formula	symmetry	case	method	remark	volume per atom [Å³/atom]
Al5P4Sb	I-4	-	MACE-MPA-0 (machine-learned potential)	-	22.2
GeBi4Te7	P-3m1	pressure: 4 GPa	r2SCAN+rVV10	-	30.6
MgZnO2	P3m1	P3m1-ordered, unlike-pair fraction 33%	rigid-ion Morse (force field)	-	11.8
WTiCSi	R3m	-	PBEsol	-	12.8
InGaTe2	C2/m	-	MACE-MPA-0 (machine-learned potential)	-	28.4
Sc2GaAlS6	Cm	-	r2SCAN	-	20.3
NaLaO2 (sodium lanthanum oxide)	R-3m	-	PBE	-	16.5
TaVN2	P3m1	-	PBEsol	-	11.2
Li2MgZrO4	I-4m2	+1.6% uniaxial strain along [001]	PBEsol	-	10.0
MgCd2S3	P63mc	at 6 GPa	r2SCAN	-	22.5
ZrSiC2	P63mc	-	PET-OMat-S+D3(BJ) (machine-learned potential)	-	13.3
NbMoRh6	P-6m2	-	PBEsol	-	14.0
Ga3AlSb2As2	P-4m2	-	SevenNet-l3i5 (machine-learned potential)	-	26.8
HfMoN2	P-3m1	-	LDA	-	10.5
Ge2Bi2Se2Te3	Cm	-	MACE-MPA-0 (machine-learned potential)	-	31.7
CoCuC2	Amm2	at 4.5 GPa	SevenNet-0 (machine-learned potential)	doubtful: it relaxed to a cell whose proportions differ from the given one's by over 8%	7.5
Sn3ZnO4	C2/m	-	rev-vdW-DF2	-	18.1
PbWO5	Pc	-	PBE	-	14.5
SrTi2PbO6	P4/mmm	pressure: 2 GPa	r2SCAN	-	12.0
HfNbAlC	P-3m1	uniaxially strained by +3% along [0001]	PBEsol	-	15.5
YScAl2N4	Pmm2	-	LDA	-	10.4
Sn5CuO6	Pm	-	PBE+D3(BJ)	-	17.2
CuPt-ordered GaAlAs2	-	pressure: 1.5 GPa	PET-OMat-S (machine-learned potential)	-	23.1
Al2PAs	R3m	biaxial ε∥ = -1.2%, (0001) plane	r2SCAN	-	21.3